First-principles data

Within r2SCAN+rVV10, SiMe3(OMe) adsorbed on Ir(111), with a quarter layer of O in fcc hollows (2×2) (associative (non-dissociative) adsorption at 0.98 nm⁻²) (remark: a bond of the surface opens) is found to have a shortest bond from adsorbate O to surface Ir of 2.46 Å, a maximum change in Si–O bond length upon adsorption of 0.050 Å, a maximum change in C–O bond length upon adsorption of 0.020 Å and a maximum change in C–H bond length upon adsorption of 0.017 Å.